Simulation summary

trilithium hexafluorovanadate (C2/c), neutral Li-site vacancy (site 5 of 5), 60-atom supercell / DFT-PBEsol / total spin moment per cell: 11 μ_B / maximum local spin moment: 1.526 μ_B
BaSr2AlO4F (I4/mcm), Bi substituting for Sr, 1 in 8 / SCAN+rVV10 / total spin moment per cell: 1 μ_B / maximum local spin moment: 0.418 μ_B